DFT results

Re₂AuAgO₈ [I4̄, No. 82]
functional: MACE-MPA-0 (machine-learned potential)
remark: doubtful: the cell and its end members may not have kept one structure
mixing energy relative to AgReO₄ and AuReO₄ in the I41/a structure: -1.994 meV/atom

(100) SnNiCuAg surface [Pmn2₁, No. 31], 6.5 Å film
functional: GGA-PBEsol
surface energy: 1.16 J m-2

Mo₂Hf [Fd3̄m, No. 227], neutral molybdenum on the hafnium site (Mo_Hf), 24-atom cell
functional: r²SCAN
average outward breathing displacement of the defect's nearest neighbours: -0.013 angstrom
largest displacement magnitude among host-lattice atoms: 0.016 angstrom

Ni₃Fe₂ [Immm, No. 71]
functional: PET-OMat-S (machine-learned potential)
cell volume per atom: 11.1 Å³/atom

(110) alpha-MoSi₂ surface, 13.5 Å film
functional: DFT-LDA
DOS at EF: 0.324 states/eV per atom

Cu₄NaSO₃ [P3m1, No. 156]
functional: MACE-MPA-0 (machine-learned potential)
formation energy: -0.53 eV atom⁻¹

ZrHf₃O₈ [Amm2, No. 38], neutral hafnium-site vacancy (V_Hf) (site 1 of 2), 24-atom cell, from the pure elements
functional: GGA-PBEsol
formation enthalpy: 17.21 eV

(112̄0) GaInSb₂ surface [P3m1, No. 156], 11.1 Å film
functional: PBE+D3
remark: doubtful: it includes the strain energy of another functional's geometry
surface energy: 0.47 J m-2

Ti₅CN₄ [C2/m, No. 12], neutral titanium-site vacancy (V_Ti) (next to 2 C and 4 N), 30-atom cell
functional: GGA-PBEsol
electronic DOS in a window of about ±0.4 eV centered on the Fermi energy: 0.293 states/eV per atom

orthorhombic ZnGeN2 [Pna21], (100) surface, 8.2 Å film
functional: HSE06@PBE
VBM depth below vacuum: 6.44 eV

C54 TiGe2 [Fddd], (100) surface, 3.7 Å film
functional: r²SCAN
remark: doubtful: it includes the strain energy of another functional's geometry
surface energy: 1.45 J m-2

SiGeO₄ [Cmmm, No. 65], substitutional palladium on the germanium site (Pd_Ge), 1 in 4
functional: HSE06@PBE
calculated max. energy gap near EF: 2.758 eV
calculated E_gap (HOMO-LUMO): 2.758 eV

(101̄0) In₂AlGa₃N₆ surface [P31m, No. 157], 4.9 Å film
functional: PET-MAD-S 1.6 (machine-learned potential)
surface energy: 1.71 J m-2

spinel Rh₂MgO₄ [Fd3̄m, No. 227], substitutional copper on the magnesium site (Cu_Mg), 1 in 8
functional: GGA-PBE
substitution energy: 4.08 eV

PbGePBr [Pmn2₁, No. 31], 2D sheet, 1 layer
functional: DFT-LDA
remark: doubtful: it includes the strain energy of another functional's geometry
formation energy: -0.39 eV atom⁻¹

AgO [P42/mmc], B substituting for O, under -0.8% of biaxial strain in the (001) plane, 25% B
functional: GGA-PBEsol
lattice parameter along the a axis: 3.201 angstrom
cell parameter along the c axis: 5.527 angstrom
doped-site bond distance d_avg, averaged over the 4 nearest neighbours: 2.097 angstrom
relative change in mean atomic volume: 0.058 %

(001) tetragonal gamma-AlLiO₂ surface, 6.3 Å film
functional: GGA-PBE
average nearest-neighbor distance: 1.748 angstrom
film thickness (nucleus to nucleus): 4.931 angstrom
minimum atomic pair distance r_min: 1.677 angstrom

ZnTe [F-43m], (110) surface, 4.4 Å film
functional: GGA-PBEsol
electron affinity χ: 2.99 eV
observed: ZnTe (F-43m): electron affinity 3.5 eV (300 K)

AlScO₃ [R3c, No. 161], neutral hydrogen at an interstitial site (Hᵢ), 70-atom cell, from the pure elements
functional: RPBE
remark: doubtful: it includes the strain energy of another functional's geometry
formation enthalpy: 3.58 eV

(001) rutile SnO₂ surface [P4₂/mnm, No. 136], 8.0 Å film
functional: vdW-DF-cx
remark: doubtful: it includes the strain energy of another functional's geometry
surface energy: 2.13 J m-2

TaZrS₄ [P2/m, No. 10], 2D sheet, 2 layers
functional: PBE+D3(BJ)
WF: 5.25 eV

Ti₆CN₅ [P2/m, No. 10], substitutional vanadium on the titanium site (site 1 of 4), 16.7% V
functional: r²SCAN
lattice parameter along the a axis: 5.196 angstrom
lattice parameter b: 2.989 angstrom
cell parameter along the c axis: 7.315 angstrom
doped-site bond distance d_avg, averaged over the 6 nearest neighbours: 2.111 angstrom
relative change in mean atomic volume: -1.677 %

HfTeO₅ [Pnma, No. 62]
functional: r²SCAN
remark: doubtful: it includes the strain energy of another functional's geometry
formation energy: -2.07 eV atom⁻¹

Si₄Ge₃Sn [P3m1, No. 156], neutral germanium on the silicon site (Ge_Si) (next to 1 Ge and 3 Sn), 32-atom cell
functional: LAK
electronic DOS in a window of about ±0.4 eV centered on the Fermi energy: 0.045 states/eV per atom

rhombohedral Bi₂Se₃ [R3̄m, No. 166], 2D sheet, 3 layers
functional: PBE+D3(BJ)
average nearest-neighbor distance: 2.902 angstrom
geometric thickness (center to center of the outermost atoms): 26.03 angstrom
average layer-to-layer distance: 9.512 angstrom

(001) VTa₂ surface [Fmmm, No. 69], 13.3 Å film
functional: GGA-PBEsol
electronic DOS in a window of about ±0.2 eV centered on the Fermi energy: 1.329 states/eV per atom

ZrHf₂S₆ [C2/m, No. 12]
functional: PBE+D3(BJ)
direction-averaged hole mass mh (harmonic mean): 0.644 m0

Ba2SnTiO6 [Amm2], neutral O vacancy (next to 1 Sn and 1 Ti), 30-atom cell
functional: HSEsol
calculated max. energy gap near EF: 2.138 eV
calculated E_gap (HOMO-LUMO): 2.138 eV

NbYO₄ [P2₁, No. 4]
functional: GGA-PBEsol
transverse acoustic velocity vT in polycrystalline form: 3.696 km/s
Debye temperature from elastic constants: 538.4 K

(112̄0) AlInSb₂ surface [R3m, No. 160], 9.1 Å film
functional: PBE0@PBE
VBM depth below vacuum: 5.36 eV

NbOBrI [C2, No. 5]
functional: PBE+D3(BJ)
electron effective mass m*: 0.84 m0

Hf₃As₂ [C2/m, No. 12]
functional: r²SCAN
electronic DOS in a window of about ±0.4 eV centered on the Fermi energy: 0.532 states/eV per atom